With r2SCAN+U, we obtain for monoclinic SrBiCoSbO6 in P2_1 a largest local moment of 2.61 Bohr magnetons, a volume magnetization μ0M of 0.00 T and an energy of the lowest non-ferromagnetic order relative to the ferromagnetic state of -7 meV per magnetic atom. Calculations on Li2RuNbO6 in Pc with DFT (r2SCAN) yield a largest local moment of 1.31 Bohr magnetons, a volume magnetization μ0M of 0.00 T and an energy of the lowest non-ferromagnetic order relative to the ferromagnetic state of -135 meV per magnetic atom. With DFT (PBEsol), we obtain for Nd3Lu3CrSbTe in P-6 (remark: 4f moments left out) a largest local moment of 1.95 Bohr magnetons, a volume magnetization μ0M of 0.00 T, an abs(P(EF)) of 0.00 % and an energy of the lowest non-ferromagnetic order relative to the ferromagnetic state of -40 meV per magnetic atom. With r2SCAN+U, we obtain for cubic LuCu7O12 (lutetium copper oxide) in Im-3 a largest local moment of 0.86 Bohr magnetons, a volume magnetization μ0M of 0.00 T and an energy of the lowest non-ferromagnetic order relative to the ferromagnetic state of -235 meV per magnetic atom.